First-principles data

formula  system  functional  remark  mean nearest-neighbor distance of Ce [Å]  shortest nearest-neighbor distance of Ce [Å]  longest nearest-neighbor distance of Ce [Å]  displacement of Ce from the lattice site [Å]  magnetic moment per dopant [μB]  mean nearest-neighbor distance of the replaced atom in the undoped host [Å]
Zn2SnO4 (P4122) with Ce at 1.5×10²¹ cm⁻³ on 6.25% of Zn sites  neutral periodic dopants (4 O neighbours), undoped r2SCAN lattice, 2 site symmetry  r2SCAN  not checked against measurements  2.213  2.189  2.236  0.05  1.03  1.994